DFT results

scalar-relativistic r2SCAN run on neutral Ca atom interacting with a neutral Cu atom in vacuum, lowest electronic state found, relative to the separate atoms (remark: not checked against measurements) finished: potential energy of interaction with the atoms 1.1 Å apart = 45.34 eV, potential energy of interaction with the atoms 1.2 Å apart = 28.37 eV, potential energy of interaction with the atoms 1.3 Å apart = 17.66 eV, potential energy of interaction with the atoms 1.4 Å apart = 10.98 eV, potential energy of interaction with the atoms 1.5 Å apart = 6.814 eV, potential energy of interaction with the atoms 1.6 Å apart = 4.068 eV
scalar-relativistic r2SCAN run on neutral Ca atom interacting with a neutral Rh atom in vacuum, lowest electronic state found, relative to the separate atoms (remark: not checked against measurements) finished: potential energy of interaction with the atoms 1.2 Å apart = 39.58 eV, potential energy of interaction with the atoms 1.3 Å apart = 22.96 eV, potential energy of interaction with the atoms 1.4 Å apart = 12.41 eV, potential energy of interaction with the atoms 1.5 Å apart = 5.863 eV, potential energy of interaction with the atoms 1.6 Å apart = 1.930 eV, potential energy of interaction with the atoms 1.8 Å apart = -1.523 eV
scalar-relativistic MP2 run on neutral Cl atom interacting with a neutral Tc atom in vacuum, lowest electronic state found, relative to the separate atoms (remark: not checked against measurements; less sure, as one determinant describes the pair poorly) finished: potential energy of interaction with the atoms 2 Å apart = -2.655 eV
scalar-relativistic LDA run on neutral V atom interacting with a neutral Cs atom in vacuum, lowest electronic state found, relative to the separate atoms (remark: not checked against measurements) finished: potential energy of interaction with the atoms 0.3 Å apart = 7951.1 eV, potential energy of interaction with the atoms 0.35 Å apart = 5375.6 eV, potential energy of interaction with the atoms 0.4 Å apart = 3788.9 eV, potential energy of interaction with the atoms 0.45 Å apart = 2745.7 eV, potential energy of interaction with the atoms 0.5 Å apart = 1998.6 eV, potential energy of interaction with the atoms 0.6 Å apart = 1086.6 eV
scalar-relativistic PBE0 run on neutral Ar atom interacting with a neutral Ni atom in vacuum, lowest electronic state found, relative to the separate atoms (remark: not checked against measurements) finished: potential energy of interaction with the atoms 1.1 Å apart = 40.46 eV, potential energy of interaction with the atoms 1.2 Å apart = 25.86 eV, potential energy of interaction with the atoms 1.3 Å apart = 16.34 eV, potential energy of interaction with the atoms 1.4 Å apart = 10.21 eV, potential energy of interaction with the atoms 1.5 Å apart = 6.353 eV, potential energy of interaction with the atoms 1.6 Å apart = 3.996 eV
scalar-relativistic PBE0 run on an isolated pair of neutral Ag and Ir atoms, lowest electronic state found, relative to the separate atoms (remark: not checked against measurements; lacks spin-orbit coupling, which matters here) finished: potential energy of interaction with the atoms 1.8 Å apart = 6.482 eV, potential energy of interaction with the atoms 2 Å apart = 1.227 eV, potential energy of interaction with the atoms 2.2 Å apart = -0.963 eV, potential energy of interaction with the atoms 2.4 Å apart = -1.713 eV
scalar-relativistic PBE0 run on an isolated pair of neutral Fe and In atoms, lowest electronic state found, relative to the separate atoms (remark: not checked against measurements) finished: potential energy of interaction with the atoms 2.2 Å apart = -0.507 eV, potential energy of interaction with the atoms 2.4 Å apart = -1.103 eV
scalar-relativistic Hartree-Fock run on neutral Rb atom interacting with a neutral Hf atom in vacuum, lowest electronic state found, relative to the separate atoms (remark: not checked against measurements) finished: potential energy of interaction with the atoms 0.35 Å apart = 9066.0 eV, potential energy of interaction with the atoms 0.4 Å apart = 6198.1 eV, potential energy of interaction with the atoms 0.45 Å apart = 4374.1 eV, potential energy of interaction with the atoms 0.5 Å apart = 3140.0 eV, potential energy of interaction with the atoms 0.6 Å apart = 1642.7 eV, potential energy of interaction with the atoms 0.7 Å apart = 924.7 eV
scalar-relativistic MP2 run on neutral Ar atom interacting with a neutral Pd atom in vacuum, lowest electronic state found, relative to the separate atoms (remark: not checked against measurements) finished: potential energy of interaction with the atoms 0.3 Å apart = 5844.7 eV, potential energy of interaction with the atoms 0.35 Å apart = 4019.9 eV, potential energy of interaction with the atoms 0.4 Å apart = 2797.1 eV, potential energy of interaction with the atoms 0.45 Å apart = 2011.3 eV, potential energy of interaction with the atoms 0.5 Å apart = 1486.0 eV, potential energy of interaction with the atoms 0.6 Å apart = 863.0 eV
scalar-relativistic MP2 run on an isolated pair of neutral Tc and Cs atoms, lowest electronic state found, relative to the separate atoms (remark: not checked against measurements) finished: potential energy of interaction with the atoms 2.4 Å apart = 0.321 eV, potential energy of interaction with the atoms 2.6 Å apart = 0.145 eV
scalar-relativistic MP2 run on an isolated pair of neutral Ge and Y atoms, lowest electronic state found, relative to the separate atoms (remark: not checked against measurements) finished: potential energy of interaction with the atoms 0.9 Å apart = 228.4 eV, potential energy of interaction with the atoms 1 Å apart = 148.9 eV, potential energy of interaction with the atoms 1.1 Å apart = 98.36 eV, potential energy of interaction with the atoms 1.2 Å apart = 65.15 eV, potential energy of interaction with the atoms 1.3 Å apart = 42.83 eV, potential energy of interaction with the atoms 1.4 Å apart = 28.00 eV
scalar-relativistic MP2 run on neutral H atom interacting with a neutral Hg atom in vacuum, lowest electronic state found, relative to the separate atoms (remark: not checked against measurements) finished: potential energy of interaction with the atoms 0.3 Å apart = 537.8 eV, potential energy of interaction with the atoms 0.35 Å apart = 372.2 eV, potential energy of interaction with the atoms 0.4 Å apart = 264.1 eV, potential energy of interaction with the atoms 0.45 Å apart = 190.7 eV, potential energy of interaction with the atoms 0.5 Å apart = 139.7 eV, potential energy of interaction with the atoms 0.6 Å apart = 77.78 eV
scalar-relativistic LDA run on neutral Fe atom interacting with a neutral Ge atom in vacuum, lowest electronic state found, relative to the separate atoms (remark: not checked against measurements) finished: potential energy of interaction with the atoms 1.2 Å apart = 33.34 eV, potential energy of interaction with the atoms 1.3 Å apart = 19.48 eV, potential energy of interaction with the atoms 1.4 Å apart = 10.54 eV, potential energy of interaction with the atoms 1.5 Å apart = 4.883 eV, potential energy of interaction with the atoms 1.6 Å apart = 1.307 eV, potential energy of interaction with the atoms 1.8 Å apart = -2.408 eV
scalar-relativistic Hartree-Fock run on neutral In atom interacting with a neutral W atom in vacuum, lowest electronic state found, relative to the separate atoms (remark: not checked against measurements; lacks spin-orbit coupling, which matters here) finished: potential energy of interaction with the atoms 1.1 Å apart = 181.0 eV, potential energy of interaction with the atoms 1.2 Å apart = 121.0 eV, potential energy of interaction with the atoms 1.3 Å apart = 82.22 eV, potential energy of interaction with the atoms 1.4 Å apart = 55.78 eV, potential energy of interaction with the atoms 1.5 Å apart = 38.26 eV, potential energy of interaction with the atoms 1.6 Å apart = 26.55 eV
scalar-relativistic Hartree-Fock run on neutral C atom interacting with a neutral Hg atom in vacuum, lowest electronic state found, relative to the separate atoms (remark: not checked against measurements) finished: potential energy of interaction with the atoms 0.2 Å apart = 7570.0 eV, potential energy of interaction with the atoms 0.25 Å apart = 4688.3 eV, potential energy of interaction with the atoms 0.3 Å apart = 3076.8 eV, potential energy of interaction with the atoms 0.35 Å apart = 2079.8 eV, potential energy of interaction with the atoms 0.4 Å apart = 1452.0 eV, potential energy of interaction with the atoms 0.45 Å apart = 1046.9 eV
scalar-relativistic LDA run on an isolated pair of neutral K and Y atoms, lowest electronic state found, relative to the separate atoms (remark: not checked against measurements) finished: potential energy of interaction with the atoms 2 Å apart = 3.309 eV, potential energy of interaction with the atoms 2.2 Å apart = 1.473 eV, potential energy of interaction with the atoms 2.4 Å apart = 0.570 eV, potential energy of interaction with the atoms 2.6 Å apart = 0.081 eV, potential energy of interaction with the atoms 2.8 Å apart = -0.203 eV, potential energy of interaction with the atoms 3 Å apart = -0.354 eV